1. Cu [Fm-3m], (111) cleavage with He occupying interstitial sites on the fracture plane, helium sheet concentration 4.52/nm², equivalent to 1 in every 4 primitive planar cells, neutral supercell, split at an interlayer distance of 2.06 Å: r²SCAN+rVV10 on r²SCAN geometries (remark: not checked against measurements; the guests' form in the crystal is probably only metastable) change in unrelaxed cleavage energy per He atom with respect to the pristine crystal -2.43 eV, maximum traction under rigid separation (estimated at the r2SCAN peak-traction opening) 10.1 GPa, relative change in cohesive strength vs. the pure crystal (estimated at the r2SCAN peak-stress separation) -57.9 %